DFT results

## zinc blende SiC, Mo substitutional on Si, total spin moment of 0 μB in the +2 charge state and 1 μB in the +1 charge state
DD-r2SCAN + one-dimensional multiphonon theory with HSE06 coupling results
remark: other routes probably dominate; such values missed their lab check badly, and real capture can be far faster
hole capture cross section by direct multiphonon emission at 300 K for the defect in charge state +1: 1.9e-24 cm²

## 2H-WSe2 in P63/mmc, Ti on W's site, net spin 0 μB at charge 0 and 1 μB at charge -1
r2SCAN + one-dimensional multiphonon theory with HSE06 coupling results
remark: the spin is unsure; other routes probably dominate; such values missed their lab check badly, and real capture can be far faster
hole capture cross section by direct multiphonon emission at 300 K for the defect in charge state -1: 5.4e-18 cm²

## 2H-AlN, Pt substitutional on Al, total spin moment of 3 μB in the 0 charge state and 2 μB in the -1 charge state
r2SCAN + one-dimensional multiphonon theory with HSE06 coupling results
remark: from an extrapolated curve; other routes probably dominate; such values missed their lab check badly, and real capture can be far faster
direct non-radiative multiphonon capture cross-section for electrons at 300 K, defect initially in charge state 0: 1.3e-24 cm²

## wurtzite GaN, Mn–S complex (Mn(Ga)–S(N)), net spin moment: 4 μB for charge +1, 5 μB for charge 0, metastable defect configuration for charge +1
HISS + one-dimensional multiphonon theory with HSE06 coupling results
remark: such values missed their lab check badly, and real capture can be far faster
hole capture cross section by direct multiphonon emission at 300 K for the defect in charge state 0: 1.8e-15 cm²

## alpha-quartz GeO2 in P3121, vacancy of Ge, net spin 1 μB at charge -1 and 0 μB at charge -2, in a metastable form at charge -1
HISS + one-dimensional multiphonon theory with HSE06 coupling results
remark: one charge is never the lowest (negative U); the carrier changes its orbital on the way; one vibration describes it poorly; such values missed their lab check badly, and real capture can be far faster
direct non-radiative multiphonon capture cross-section for electrons at 300 K, defect initially in charge state -1: 1.7e-22 cm²

## monoclinic HfO₂ in P2₁/c, N–N complex (N(O)–N(O)), at O sites with 3 Hf neighbors (average 2.08 Å) and 3 Hf neighbors (average 2.08 Å), spin moment 1 μB in the +1 charge state and 0 μB in the 0 charge state
DD-r2SCAN + one-dimensional multiphonon theory with HSE06 coupling results
remark: it has rearranged away from the named sites; one charge is never the lowest (negative U); the host also self-traps holes; from an extrapolated curve; depends on where the coupling is taken; such values missed their lab check badly, and real capture can be far faster
hole capture cross section by direct multiphonon emission at 300 K for the defect in charge state 0: 9.4e-22 cm²

## beta-Si3N4 in P63/m, Si on N's site next to interstitial H, on the N site with 3 Si neighbours at a mean 1.74 Å, net spin 0 μB at charge 0 and 1 μB at charge -1
DD-r2SCAN + one-dimensional multiphonon theory with HSE06 coupling results
remark: one charge is never the lowest (negative U); one vibration describes it poorly; other routes probably dominate; such values missed their lab check badly, and real capture can be far faster
direct non-radiative multiphonon capture cross-section for electrons at 300 K, defect initially in charge state 0: 6.9e-17 cm²

## HfZrO₄ in Pc, Al substitutional on Zr, total spin moment of 1 μB in the 0 charge state and 0 μB in the -1 charge state
DD-r2SCAN + one-dimensional multiphonon theory with HSE06 coupling results
remark: the same atoms are lower as another defect; the host also self-traps holes; from an extrapolated curve; near or past the s-wave limit, so it only shows fast capture; such values missed their lab check badly, and real capture can be far faster
hole capture cross section by direct multiphonon emission at 300 K for the defect in charge state -1: 2.8e-13 cm²